Simulation summary

La3Ni2Si3 (Cmcm) by r²SCAN -> electronic DOS in a window of about ±0.4 eV centered on the Fermi energy 0.623 states/eV per atom
Sc4Pt2PdCu (R-3m), Ga substituting for Pt, 1 in 8 by r2SCAN+rVV10+SOC -> electronic DOS in a window of about ±0.4 eV centered on the Fermi energy 0.571 states/eV per atom
Co9Se8 (I4/mmm), neutral Co(i) center, periodic cell with 34 atoms by r²SCAN (remark: doubtful) -> electronic DOS in a window of about ±0.4 eV centered on the Fermi energy 0.478 states/eV per atom, degree of spin polarisation around EF 9.61 %, net spin magnetic moment per cell 0.233 μ_B, maximum local spin moment 1.517 μ_B
TaFe2Sn (Fm-3m) by PBEsol (remark: not the ground state) -> electronic DOS in a window of about ±0.4 eV centered on the Fermi energy 0.669 states/eV per atom, degree of spin polarisation around EF 61.58 %, maximum local spin moment 0.627 μ_B